{"compound": "NiO4Ta", "space_group": "#109", "system": "gap: own, wavelength: 193, period: 100, width: 30, height: 150", "method": "r²SCAN, with independent particles", "n_film(193 nm)": 1.48, "extinction coefficient k of the film at 193 nm": 1.25}
{"compound": "AlGeSe", "space_group": "#166", "system": "gap: G0W0, wavelength: 193, period: 100, width: 30, height: 150", "method": "r²SCAN with the gap of G0W0 from r²SCAN, with independent particles", "n_film(193 nm)": 2.10, "extinction coefficient k of the film at 193 nm": 2.70}
{"compound": "stannite Cu2HgSiTe4", "space_group": "#121", "system": "gap: own, wavelength: 193, period: 100, width: 30, height: 150", "method": "r²SCAN+rVV10, with independent particles", "n_film(193 nm)": 1.65, "extinction coefficient k of the film at 193 nm": 2.05}
{"compound": "BiO4Pd2", "space_group": "#2", "system": "gap: HSE06, wavelength: 193, period: 100, width: 30, height: 150", "method": "r²SCAN, with independent particles", "n_film(193 nm)": 1.71, "extinction coefficient k of the film at 193 nm": 1.88}
{"compound": "Ga3LaPd2", "space_group": "#191", "system": "gap: HSE06, wavelength: 193, period: 100, width: 30, height: 150", "method": "PBEsol, with independent particles", "n_film(193 nm)": 1.50, "extinction coefficient k of the film at 193 nm": 2.27}
{"compound": "CrO4V-III", "system": "gap: HSE06, wavelength: 193, period: 100, width: 30, height: 300", "method": "r²SCAN+U with the gap of HSE06, with independent particles", "n_film(193 nm)": 2.52, "extinction coefficient k of the film at 193 nm": 1.44}
{"compound": "Cu5V2O10", "space_group": "P21/c", "system": "gap: HSE06, wavelength: 193, period: 100, width: 30, height: 75", "method": "r²SCAN+U with the gap of HSE06, with independent particles", "n_film(193 nm)": 2.21, "extinction coefficient k of the film at 193 nm": 1.03}
{"compound": "Bi2O4Sr", "space_group": "#12", "system": "gap: own, wavelength: 193, period: 100, width: 30, height: 150", "method": "r²SCAN+rVV10, with independent particles", "n_film(193 nm)": 2.01, "extinction coefficient k of the film at 193 nm": 1.21}
{"compound": "GaGe3Sc4Y5", "space_group": "#8", "system": "gap: HSE06, wavelength: 193, period: 100, width: 30, height: 150", "method": "r²SCAN, with independent particles", "n_film(193 nm)": 1.58, "extinction coefficient k of the film at 193 nm": 2.17}
{"compound": "B2Ga2O7Sr", "space_group": "#63", "system": "gap: G0W0, wavelength: 193, period: 100, width: 30, height: 150", "method": "r²SCAN with the gap of G0W0 from r²SCAN, with independent particles", "n_film(193 nm)": 1.82, "extinction coefficient k of the film at 193 nm": 0.00}
{"compound": "Ni2Ga2Si", "space_group": "P-3m1", "system": "gap: HSE06, wavelength: 193, period: 100, width: 30, height: 150", "method": "r²SCAN, with independent particles", "n_film(193 nm)": 1.64, "extinction coefficient k of the film at 193 nm": 2.44}
{"compound": "BMg2O5Ti", "space_group": "#55", "system": "gap: own, wavelength: 193, period: 100, width: 30, height: 150", "method": "r²SCAN, with independent particles", "n_film(193 nm)": 2.16, "extinction coefficient k of the film at 193 nm": 0.37}
{"compound": "As3GaIn2", "space_group": "#119", "system": "gap: own, wavelength: 193, period: 100, width: 30, height: 150", "method": "r²SCAN+rVV10, with independent particles", "n_film(193 nm)": 1.25, "extinction coefficient k of the film at 193 nm": 2.52}